Formula  System  Theory  Ionization potential [eV]
TaNbSe2S2I4  sheet  r2SCAN+rVV10  5.3